melt-quenched amorphous zinc indium oxide (Zn0.62In0.38O1.19) | r2SCAN with HSE06's shift (remark: a learned potential made the glass) | refractive index at 633 nm: 2.156
amorphous C95B5 at 3.262 g/cm³ | r2SCAN with HSE06's shift (remark: a learned potential made the glass; this method failed a lab check: refractive index) | refractive index at 633 nm: 2.822
amorphous Zn32Sn26In23Mg19 oxide | r2SCAN with HSE06's shift (remark: a learned potential made the glass) | refractive index at 633 nm: 2.040
melt-quenched amorphous BNH (atomic ratio B:N:H = 55:35:10, 2.595 g/cc) | r2SCAN with HSE06's shift (remark: a learned potential made the glass; this method failed a lab check: refractive index) | refractive index at 633 nm: 2.575
melt-quenched amorphous Sn0.44Zn0.3Si0.14In0.12Ox | r2SCAN with HSE06's shift (remark: a learned potential made the glass) | refractive index at 633 nm: 1.984
melt-quenched amorphous Zn0.56Ge0.3Al0.14Ox | r2SCAN with HSE06's shift (remark: a learned potential made the glass) | refractive index at 633 nm: 1.852
amorphous B60C35N5 at 2.503 g/cm³ | r2SCAN with HSE06's shift (remark: a learned potential made the glass; this method failed a lab check: refractive index) | refractive index at 633 nm: 3.122
amorphous N53B28Si19 at 3.127 g/cm³ | r2SCAN with HSE06's shift (remark: a learned potential made the glass; this method failed a lab check: refractive index) | refractive index at 633 nm: 2.194
amorphous Zn62Ga38 oxide | r2SCAN with HSE06's shift (remark: a learned potential made the glass) | refractive index at 633 nm: 1.965
melt-quenched amorphous Si–C–N–O (62 at.% Si, 14 at.% C, 18 at.% N and 6 at.% O, 2.230 g/cc) | r2SCAN with HSE06's shift (remark: a learned potential made the glass; this method failed a lab check: refractive index) | refractive index at 633 nm: 3.010
melt-quenched amorphous B0.42Zn0.4Si0.18Ox | r2SCAN with HSE06's shift (remark: a learned potential made the glass) | refractive index at 633 nm: 1.657
amorphous Si60C40 at 2.644 g/cm³ | r2SCAN with HSE06's shift (remark: a learned potential made the glass; this method failed a lab check: refractive index) | refractive index at 633 nm: 3.210
melt-quenched amorphous B–C–N (55 at.% B, 28 at.% C and 17 at.% N, 2.530 g/cc) | r2SCAN with HSE06's shift (remark: a learned potential made the glass; this method failed a lab check: refractive index) | refractive index at 633 nm: 2.708
melt-quenched amorphous BCNH (atomic ratio B:C:N:H = 20:12:18:50, 1.810 g/cc) | r2SCAN with HSE06's shift (remark: a learned potential made the glass; this method failed a lab check: refractive index) | refractive index at 633 nm: 1.897
melt-quenched amorphous zinc indium gallium oxide (Zn0.66In0.2Ga0.14O1.17) | r2SCAN with HSE06's shift (remark: a learned potential made the glass) | refractive index at 633 nm: 2.090
melt-quenched amorphous tin indium oxide (Sn0.55In0.45O1.775) | r2SCAN with HSE06's shift (remark: a learned potential made the glass) | refractive index at 633 nm: 2.110
amorphous Zn55Si30Ga15 oxide | r2SCAN with HSE06's shift (remark: a learned potential made the glass) | refractive index at 633 nm: 1.763